Calculated properties

## zinc-blende AsGa [F-43m, No. 216], substitutional Ta on the Ga site (TaGa), charge 0, spin 1, about Td symmetry, nucleus: Ga with 4 As at 2.45 Å, 8.03 Å from the atom with the most spin, mean of 12 alike
DFT-HSE06 results
remark: the isotropic part lacks core polarization
principal value of A(⁶⁹Ga) closest to zero: 2.75 MHz
middle principal value of A(⁶⁹Ga) by magnitude: 2.77 MHz
⁶⁹Ga A-tensor eigenvalue of largest magnitude: 3.14 MHz

## wurtzite GaN [P63mc], Be on Ga's site next to P on N's site, charge 0, spin 1/2, about Cs symmetry, nucleus: Ga with 4 N at 1.94 to 1.95 Å, 4.77 Å from the atom with the most spin, mean of 2 alike
DFT-HSE06 results
remark: the isotropic part lacks core polarization
principal value of A(⁶⁹Ga) closest to zero: 9.57 MHz
middle principal value of A(⁶⁹Ga) by magnitude: 10.3 MHz
⁶⁹Ga A-tensor eigenvalue of largest magnitude: 25.3 MHz

## β-Ga2O3 [C2/m, No. 12], substitutional Re on the Ga site (ReGa), charge +3, spin 1/2, on the Ga site with 6 O at a mean 2.00 Å, about Cs symmetry, nucleus: Ga with 6 O at 1.89 to 2.16 Å, 3.17 Å from the atom with the most spin, mean of 2 alike
DFT-HSE06 results
remark: the isotropic part lacks core polarization
principal value of A(⁶⁹Ga) closest to zero: 99.6 MHz
middle principal value of A(⁶⁹Ga) by magnitude: 100 MHz
⁶⁹Ga A-tensor eigenvalue of largest magnitude: 113 MHz

## magnesium oxide MgO [Fm-3m, No. 225], F–Ga defect pair (FO–GaMg), charge +1, spin 1/2, about C4v symmetry, nucleus: Ga with 5 O at 1.94 to 2.15 Å, part of the defect and with the most spin
DFT-HSE06 results
remark: this charge is never the stable one; the isotropic part lacks core polarization
principal value of A(⁶⁹Ga) closest to zero: 6221 MHz
middle principal value of A(⁶⁹Ga) by magnitude: 6221 MHz
⁶⁹Ga A-tensor eigenvalue of largest magnitude: 6358 MHz